Q: What does DFT (r2SCAN) give for interstitial chlorine in RhTa5 in C2/m?
A: The binding energy (BE) of one additional Cl atom is -3.09 eV, the volume occupied by a single inserted Cl atom is 19.2 Å³ and the change in total magnetization of the cell upon insertion of one Cl atom is 0.00 Bohr magnetons.

Q: What does DFT (r2SCAN) give for interstitial chlorine in Zr5N2 in C2/c?
A: The binding energy (BE) of one additional Cl atom is 1.01 eV, the volume occupied by a single inserted Cl atom is 11.3 Å³ and the change in total magnetization of the cell upon insertion of one Cl atom is 0.00 Bohr magnetons.

Q: What does DFT (r2SCAN) give for interstitial chlorine in Sc3GeN2 in P6_3/mmc (remark: with one Ge atom pushed out of its site, with the framework broken)?
A: The binding energy (BE) of one additional Cl atom is -0.66 eV.

Task: estimate the DFT (r2SCAN) result for interstitial chlorine in α-SrSiO3.
Answer: binding energy (BE) of one additional Cl atom -1.28 eV, volume occupied by a single inserted Cl atom 12.4 Å³ and change in total magnetization of the cell upon insertion of one Cl atom 1 Bohr magnetons

Q: What does r2SCAN+rVV10 give for interstitial chlorine in BeCd3Se4 in P-43m (remark: may include the filling of a band)?
A: The binding energy (BE) of one additional Cl atom is -0.45 eV.

Task: estimate the r2SCAN+rVV10 result for interstitial chlorine in Zn2MgTe3 in Cc.
Answer: binding energy (BE) of one additional Cl atom -0.19 eV, volume occupied by a single inserted Cl atom 25.1 Å³ and change in total magnetization of the cell upon insertion of one Cl atom 1 Bohr magnetons

Q: What does DFT (r2SCAN) give for interstitial chlorine in L12 Al3Ti?
A: The binding energy (BE) of one additional Cl atom is -4.20 eV, the volume occupied by a single inserted Cl atom is 29.8 Å³ and the change in total magnetization of the cell upon insertion of one Cl atom is 0.00 Bohr magnetons.

Q: What does DFT (r2SCAN) give for interstitial chlorine in Pt8RhRe2 in C2/m?
A: The binding energy (BE) of one additional Cl atom is -5.67 eV, the volume occupied by a single inserted Cl atom is 23.0 Å³ and the change in total magnetization of the cell upon insertion of one Cl atom is 0.00 Bohr magnetons.